Relaxed structures from a DFT study of the reaction Ru(EtCp)(dmpd)* → Ru(dmpd)* + (EtCp)* on Ru(10-15) precovered with 5.9 NH per nm²

They can include metastable forms and reference structures, such as a clean host or a free molecule. Learned potentials proposed many of the starting structures, and made any amorphous part.

A slab (H10N10Ru100), relaxed in rev-vdW-DF2 with the first 50 atoms held:
120
Lattice="14.2115 0 0 -6.4626 11.9131 0 0 0 25" pbc="T T F"
Ru 7.378 0.919 6
Ru 6.086 3.301 6
Ru 4.793 5.684 6
Ru 3.501 8.067 6
Ru 2.208 10.449 6
Ru 0.273 0.148 6.134
Ru -1.02 2.53 6.134
Ru -2.312 4.913 6.134
Ru -3.605 7.296 6.134
Ru -4.897 9.678 6.134
Ru 4.793 1.058 6.803
Ru 3.501 3.441 6.803
Ru 2.208 5.824 6.803
Ru 0.916 8.206 6.803
Ru -0.377 10.589 6.803
Ru 11.899 0.287 6.937
Ru 10.607 2.67 6.937
Ru 9.314 5.053 6.937
Ru 8.022 7.435 6.937
Ru 6.729 9.818 6.937
Ru 2.208 1.198 7.607
Ru 0.916 3.581 7.607
Ru -0.377 5.963 7.607
Ru -1.669 8.346 7.607
Ru -2.962 10.729 7.607
Ru 9.314 0.427 7.741
Ru 8.022 2.81 7.741
Ru 6.729 5.192 7.741
Ru 5.437 7.575 7.741
Ru 4.144 9.957 7.741
Ru -0.377 1.338 8.411
Ru -1.669 3.72 8.411
Ru -2.962 6.103 8.411
Ru -4.254 8.485 8.411
Ru -5.547 10.868 8.411
Ru 6.729 0.567 8.544
Ru 5.437 2.949 8.544
Ru 4.144 5.332 8.544
Ru 2.852 7.714 8.544
Ru 1.559 10.097 8.544
Ru 11.25 1.477 9.214
Ru 9.957 3.86 9.214
Ru 8.665 6.242 9.214
Ru 7.372 8.625 9.214
Ru 6.08 11.008 9.214
Ru 4.144 0.706 9.348
Ru 2.852 3.089 9.348
Ru 1.559 5.471 9.348
Ru 0.267 7.854 9.348
Ru -1.026 10.237 9.348
Ru 8.684 1.632 10.039
Ru 7.374 4.005 10.007
Ru 6.108 6.382 10.036
Ru 4.79 8.78 10.034
Ru 3.492 11.139 10.018
Ru 1.564 0.851 10.14
Ru 0.271 3.223 10.138
Ru -1.021 5.617 10.122
Ru -2.317 7.99 10.124
Ru -3.599 10.377 10.125
Ru 6.082 1.763 10.799
Ru 4.795 4.14 10.795
Ru 3.491 6.514 10.776
Ru 2.195 8.903 10.766
Ru 0.911 11.282 10.785
Ru 13.205 0.993 10.943
Ru 11.883 3.34 10.922
Ru 9.302 8.133 10.918
Ru 8.016 10.531 10.912
Ru 10.626 5.765 10.95
Ru 3.476 1.871 11.597
Ru 2.149 4.264 11.606
Ru 0.881 6.61 11.623
Ru -0.441 9.043 11.618
Ru -1.721 11.393 11.623
Ru 10.59 1.182 11.825
Ru 9.341 3.487 11.842
Ru 8.007 5.947 11.848
Ru 5.479 10.665 11.842
Ru 6.698 8.257 11.855
Ru -0.426 4.458 12.336
Ru -1.59 6.846 12.306
Ru -2.949 9.128 12.329
Ru 1.019 2.122 12.366
Ru -4.147 11.569 12.374
Ru 7.922 1.141 12.497
Ru 5.277 6.056 12.494
Ru 4.052 8.315 12.563
Ru 6.579 3.573 12.651
Ru 2.712 10.714 12.658
Ru 12.58 2.258 13.207
N 8.234 4.474 13.19
Ru 11.364 4.651 13.219
Ru 2.845 6.089 13.223
Ru 10.111 6.98 13.227
Ru 1.495 8.497 13.201
Ru 8.684 9.322 13.176
Ru 0.207 10.961 13.232
N 4.349 11.662 13.181
Ru 5.459 1.389 13.278
Ru 4.133 3.8 13.263
Ru 7.538 11.695 13.269
N 10.589 2.683 13.413
N 8.054 7.37 13.408
N 6.563 9.803 13.362
N 0.038 1.624 14.041
H 8.577 4.663 14.143
N 3.11 9.281 14.084
N -4.934 10.997 14.123
H 4.682 11.817 14.143
H 6.086 9.538 14.233
H 10.084 2.392 14.262
H 7.525 7.126 14.258
N 5.622 3.055 14.395
N 10.725 5.805 14.631
H 0.477 1.854 14.939
H -4.497 11.155 15.037
H 3.376 9.431 15.064
H 5.892 3.206 15.373
H 10.949 5.917 15.627
